| Crystal | Space group | System | Theory | Remark | Result |
|---|---|---|---|---|---|
| amorphous InGaZnO4 | - | O atom (bonded to 1 In, 1 Ga and 1 Zn; 2.75 Å from the defect) at an O vacancy holding one H (charge -1; as H on metal; the missing O was bonded to 2 Ga and 1 Zn; nearest metals Zn at 1.6 Å, Ga at 1.8 Å, Ga at 1.9 Å, Zn at 3.2 Å and In at 3.3 Å) | r2SCAN meta-GGA | not checked against measurements; a learned potential made the glass; it may ionize in a larger cell; metals trap two of the electrons, and in HSE06 such forms are almost never as stable as charge +1; without the cell's charged background, about 0.2 eV higher per unit of positive charge; with the core hole its sign may differ | ΔEB(O 1s, initial state) with respect to the pristine-film O average -0.47 eV; initial-state contribution to the O 1s binding energy shift, referenced to the same atom with no defect present -0.20 eV |
| initially bare Al(100), after adsorbing 6.3 Cl per nm² | - | reaction 1/2 Cl2(g) → Cl(surface), 1.27 nm² cell | rev-vdW-DF2//r2SCAN+rVV10 | r2SCAN+rVV10 missed its lab check; a rebuilt layer, which a real surface needn't reach | integral reaction energy at this coverage, averaged from zero coverage -2.24 eV; ΔEr averaged over the coverage interval starting at 3.1 nm⁻² and ending at this coverage -2.27 eV |
| ZrO2:Si in the polar orthorhombic phase at 12.5% cation substitution, the dopants filling adjacent (100) cation planes in turn | - | at zero stress, Zr28Si4O64 supercell without domain walls, tensor axes: 1 long axis, 3 along P (P = 0 in fluorite) | r2SCAN meta-GGA | not checked against measurements | elastic stiffness coefficient c11 (Voigt notation) 315 GPa; elastic stiffness coefficient c22 (Voigt notation) 367 GPa; elastic stiffness coefficient c33 (Voigt notation) 371 GPa; elastic stiffness coefficient c23 (Voigt notation) 140 GPa; elastic stiffness coefficient c13 (Voigt notation) 108 GPa; elastic stiffness coefficient c12 (Voigt notation) 138 GPa |
| gas-phase dissociation TeCl(NMe2)⁺ → TeCl⁺ + NMe2 | - | - | ωB97M-V//ωB97X-D3(BJ) | not checked against measurements | dissociation energy D_0 2.93 eV |
| ZrO2 (zirconium oxide) | P42/nmc, tetragonal | Y_Zr center | r2SCAN meta-GGA | this charge state isn't settled | shortest Y–O separation, defect charge +1 2.18 Å; distance of the Y atom from the lattice site, charge +1 0.08 Å |
| clean tungsten (110) surface | - | reaction [C2H3O2]* + Ta(NMe2)5 → NMe2* + [C2H3O2]Ta(NMe2)4* (Ta(NMe2)5 = pentakis(dimethylamido)tantalum) at a full inhibitor layer of acetic acid (bound by AcOH → C2H3O2* + ½ H2; 7.4 per nm²), less one molecule per cell,, 1.48 nm² supercell | r2SCAN+rVV10 | not checked against measurements; from a constrained structure, not a true saddle | ETS relative to the separated reactants 7.57 eV; ETS − EIS, with the adsorbed state as initial state (IS) 8.18 eV |
| SiO2 (amorphous, densified) | - | one triplet O2 molecule, static geometry at the minimum-energy site of one simulation cell, centre 2.47 Å from the closest atom of the guest-free glass, closest contact O···O = 2.65 Å | r2SCAN+rVV10 | the glass is a bond-switching model; the search can miss sites where the gas takes an electron or reacts | largest harmonic wavenumber of the guest species with the host immobilized 1630 cm-1; 2nd highest harmonic frequency of the guest (host atoms fixed) 220 cm-1; rigid-host harmonic frequency ω of guest mode 3 (in descending order of frequency) 190 cm-1; 4th highest harmonic frequency from the guest-only partial Hessian 140 cm-1; 5th highest harmonic frequency from the guest-only partial Hessian 90 cm-1; 6th highest harmonic frequency from the guest-only partial Hessian 50 cm-1 |
| gas-phase ligand exchange BCl3 + Al(N(CH3)2)3 → BCl2N(CH3)2 + Al(N(CH3)2)2Cl | - | - | r2SCAN-D4//ωB97X-D3(BJ) | not checked against measurements | relative enthalpy ΔH of the singlet TS in step 2 of 2 at 298 K (separated reactants as zero) -167.7 kJ mol⁻¹ |
| first intermediate in the aqueous cleavage of the Zn-O bond of Zn(OH)(H2O)2-OZn(OH)(H2O)2 (a cluster model of an oxide of In, Ga, Zn or Sn, such as IGZO or ITO) by oxalic acid | - | 3 further explicit waters, etchant at 1 mol/L, a path on which the metal first binds the new group; at this point: with the bond whole and a new group other than water on the metal | B3LYP-D4/C-PCM | - | zinc–oxygen separation along the bond to the leaving group 1.994 Å |
| the aqueous cleavage of the Ga-P bond of GaCl2(H2O)-PH2 (a cluster model of GaP) by HBr | - | 3 further explicit waters, etchant at 1 mol/L, its parts already together, a path on which the metal first binds the new group | ωB97M-V/C-PCM//B3LYP-D4 | this method missed its lab check; in ωB97M-V/SMD it lies below a neighboring minimum, so is no barrier from that side; includes the metal's uptake of water; the metal may hold too few waters | relative Gibbs energy of TS3 (Ga-P scission, 25 °C, separated reactants = 0) -26.2 kJ mol⁻¹ |
| orthorhombic Hf0.5Zr0.5O2(100) film on an amorphous Al2O3 substrate | - | Al atom (bonded to 6 O at 1.88 to 2.13 Å; 4.5 Å into the amorphous Al2O3 from the interface) in a stack | r2SCAN ΔSCF on HSE06 geometries | atoms' shifts narrowly missed their lab check; one small model of the interface; the alloy is an ordered stand-in; the frozen core made Al's shifts 12% off in test molecules | Al 2p binding energy shift relative to the average inside the amorphous Al2O3 0.55 eV |
| Ruddlesden-Popper-type Ca3Zr2O7 | - | fully relaxed, space group Cmc2_1, axes of the ideal Ruddlesden-Popper cell with a ≤ b | PBEsol on r2SCAN+rVV10 geometries | this method missed its lab check | aa component of the electronic dielectric tensor 4.40; high-frequency relative permittivity ε∞ in the b direction 4.40; high-frequency dielectric constant along c 4.30 |
| polar orthorhombic (Pca21) Hf0.5Zr0.5O2 with Y on 3.12% of the cation sites, Ga on 3.12% of the cation sites and compensating vacancies on 1.56% of the O sites | - | stress-free, one quasi-random Hf15Zr15YGaO63 cell, lowest unconstrained path found for polarization reversal in 32 formula units | r2SCAN meta-GGA | not checked against measurements | polarisation switching barrier 33.6 meV per formula unit |
| amorphous oxide with a metal composition of In:Ga:Zn = 4:2:3 | - | O atom (bonded to 2 In and 1 Ga; 3.91 Å from the defect) at interstitial H (charge -1; as H on metal; nearest metals In at 1.9 Å, In at 2.1 Å, In at 3.0 Å, Zn at 3.3 Å and Ga at 3.6 Å) | r2SCAN meta-GGA | such values missed their lab check; a learned potential made the glass; usually not the lowest form at this charge | ¹⁷O C_Q 4.61 MHz; η (EFG) 0.79 |
| SiHI3 adsorbed on Si-terminated hexagonal MoSi2(10-11) | - | - | optB88-vdW//rev-vdW-DF2 | the same calculation in rev-vdW-DF2 missed its lab check on binding energies | harmonic free energy of adsorption at 10 Pa and 200 °C 0.52 eV; harmonic free energy of adsorption at 10 Pa and 300 °C 0.79 eV; harmonic free energy of adsorption at 10 Pa and 400 °C 1.05 eV |
| amorphous indium gallium zinc oxide (In:Ga:Zn = 2:1:1 in atomic ratio) with interstitial hydrogen | - | N = 171 atoms, sample 6, EF − E_CBM = 0, with respect to ½H2 | DD-PBE0 | a learned potential made the glass; the activation energy is too high, to judge by measurements | combined formation (lowest) and long-range migration energy, E_f + Eb, in the +1 charge state 0.46 eV |
| CO adsorbed on Al-terminated θ-CuAl2(001) | - | - | r2SCAN+rVV10//rev-vdW-DF2 | the same calculation in rev-vdW-DF2 missed its lab check on binding energies | harmonic free energy of adsorption at 10 Pa and 200 °C 0.43 eV; harmonic free energy of adsorption at 10 Pa and 300 °C 0.68 eV; harmonic free energy of adsorption at 10 Pa and 400 °C 0.93 eV |
| three-coordinated Si defect (2 × Si, 1 × O neighbors) near the interface of Si(001) with a SiO2/HfO2 stack, SiO2 next to the Si | - | 0.6 Å into the Si from interface 1, the upper (001) face of Si against SiO2, total charge +1, reaction: Si-H + H in a bond of the channel → bare Si + H2 | r2SCAN meta-GGA | one path at one site in one model; the reactants have a lower arrangement; only H's modes are counted; the same calculation in HSE06 missed its lab check | zero-point energy contribution to the forward reaction barrier for hydrogen (¹H) -0.101 eV; zero-point vibrational energy (ZPVE) correction to the forward barrier height, deuterium case -0.072 eV; ΔZPE‡_rev (H) -0.001 eV; zero-point energy correction to the reverse barrier for deuterium -0.001 eV; zero-point energy contribution to ΔE of reaction, with hydrogen -0.100 eV; ZPE correction to ΔE_rxn with D in place of H -0.071 eV |
| a-InZnO (In:Zn = 1:1) | - | O atom (neighbours Zn at 1.98 Å (which has 5 O), Zn at 2.02 Å (4 O), Zn at 2.02 Å (4 O), In at 2.16 Å (5 O); 2.42 Å from the defect) at interstitial H (charge 0; as H on metal; nearest metals Zn at 1.7 Å, In at 2.1 Å, In at 2.4 Å, In at 3.0 Å and In at 3.3 Å) | r2SCAN meta-GGA | a learned potential made the glass; the structure isn't a minimum in HSE06; this form is never the stable one in HSE06 | ¹⁷O isotropic hyperfine coupling constant -28.1 MHz; principal value of A(¹⁷O) with the smallest magnitude -2.7 MHz; intermediate-magnitude principal value of the ¹⁷O hyperfine tensor -2.9 MHz; ¹⁷O HFC tensor principal value of greatest magnitude -78.7 MHz |
| gas-phase dissociation TeH(SMe)⁻ → TeH⁻ + SMe | - | - | ωB97M-V//ωB97X-D3(BJ) | not checked against measurements | dissociation energy D_0 0.86 eV |
| O vacancy with an extra NH near the interface between amorphous InGaZnO4 and its amorphous SiO2 overlayer (structural model 2) | - | d_int = 0.5 Å (in a-InGaZnO4, from interface #1) | HSE06 hybrid DFT | one site in one model; this method missed its lab check | Fermi level above the amorphous InGaZnO4 VBM at which charge states +1 and 0 have equal formation energy 1.17 eV |
| ferroelectric LiNbO3 | R3c, rhombohedral | Ta_Nb center | DD-RSH-CAM | spin-orbit coupling matters here, and is left out; less sure for a partly filled d or f shell; the carriers may be the host's own; a charge may not be stable | E(0/4+) - E_VBM 1.91 eV; E_CBM - E(0/4+) 4.38 eV |
| amorphous oxide with a metal composition of In:Ga:Zn = 1:3:2 | - | Zn atom (bonded to 4 O at 1.94 to 2.12 Å), quenched sample no. 1, free of defects | r2SCAN meta-GGA | such values missed their lab check; a learned potential made the glass | ⁶⁷Zn quadrupole coupling C_Q (eQV_zz/h) 26.5 MHz; η (EFG) 0.66 |
| reactant complex of the gas-phase oxidative addition Rh(C2H4)(acac) + SiH2Cl2 → Rh(SiH2Cl)(C2H4)(acac)Cl | - | singlet; acac: acetylacetonate | ωB97X-D3(BJ) | - | r(Si–Cl) of the scissile bond 2.07 Å; Si-Cl Mayer bond order (bond broken by the reaction) 1.10; separation of the rhodium and silicon atoms between which the reaction forms a bond 2.23 Å; Rh-Si MBO (bond formed on reaction) 0.92; separation of the rhodium and chlorine atoms between which the reaction forms a bond 3.39 Å; Rh-Cl MBO (bond formed on reaction) 0.06 |
| P42/nmc tetragonal ZrO2, Sc on 6.25% of cation sites, compensating O vacancies on 1.56% of O sites | - | εxx = εyy = +3% referred to the polar phase's (111) plane, this phase's own lowest-energy orientation, one SQS realization, Zr30Sc2O63 | HSE06 on r2SCAN+rVV10 geometries | not checked against measurements; the polar phase is strongly distorted; the tetragonal cell is distorted, and is tetragonal only on average | highest occupied energy level vs. that of the ferroelectric Pca2_1 film, aligned on the anions -0.03 eV; CBM relative to the polar Pca21 film's CBM, anion-aligned 0.23 eV |
| gaseous YCl2Br | - | name: bromodichloroyttrium | CCSD(T)//ωB97X-D3(BJ) | not checked against measurements | ionisation energy (vertical) 10.97 eV; adiabatic ionization potential 10.30 eV; VEA 1.45 eV; EA_ad 1.60 eV; negative-ion vertical detachment energy 1.73 eV |
| IrO2 (iridium oxide) | P42/mnm, tetragonal | W diffusing interstitially | RPBE on r2SCAN geometries | not checked against measurements | activation energy for migration in the [001] direction 0.85 eV; migration energy for three-dimensional diffusion 1.14 eV; formation energy of the highest transition state for W migration, referenced to bulk W 3.45 eV; energy cost of the true interstitial over the most stable form, where it replaces a host atom on its site 0.30 eV; direct interstitial hopping barrier (no intermediate substitutional configuration) 0.54 eV |
| Ge | Fd-3m, cubic | interstitial potassium at an extrinsic stacking fault (ESF) on the (111) plane, in the q = +1 charge state | r2SCAN (VASP) | not checked against measurements | segregation energy E_seg for the most favourable site at or adjacent to the fault (negative for binding) -1.287 eV |
| interstitial carbon impurity at the Σ3 (111)[1-10] symmetric tilt grain boundary in body-centered cubic molybdenum | - | GB area per C atom 0.17 nm², pulled perpendicular to the GB at 0 K with Poisson contraction suppressed, GBs spaced 14 Å apart in a 30-site bicrystal of minimum transverse size 4.5 Å, strain referred to the length L0 of the pure bicrystal | r2SCAN meta-GGA | a rearranged structure's, as it gave way in part first, so it may depend much on the loading steps | distance between the C-Mo neighbours that the load stretches most (at the highest stress) 3.81 Å; radius of the largest void, to the nearest nucleus (at the highest stress) 2.3 Å; largest lateral slip between neighbouring atoms (at the highest stress) 1.4 Å |
| gas-phase reaction MoOCl4 + CH3OH → MoO(CH3O)Cl3 + HCl | - | - | r2SCAN-D4//ωB97X-D3(BJ) | the same calculation in ωB97M-V missed its lab check on activation energies | activation enthalpy at 298 K relative to the separated reactants on the singlet surface -11.0 kJ mol⁻¹ |
| the reaction Al(C2H5)3Br* + ScBr2* → Al(C2H5)2Br* + Sc(C2H5)Br2* on Al/Sc-terminated Al3Sc(111) | - | - | r2SCAN+rVV10//rev-vdW-DF2 | this method puts whole depositions too far uphill | reaction energy E_rxn, non-interacting separate adsorbates -0.81 eV |
| the gas-phase ligand exchange Ga(CH3)3 + SiH2Cl2 → Ga(CH3)2Cl + SiH2ClCH3 | - | - | ωB97M-V//ωB97X-D3(BJ) | - | Eckart tunneling coefficient of the highest-lying transition state at 100 °C 1; Eckart tunneling coefficient of the highest-lying transition state at 200 °C 1; Eckart tunneling coefficient of the highest-lying transition state at 300 °C 1; Eckart tunneling coefficient of the highest-lying transition state at 400 °C 1 |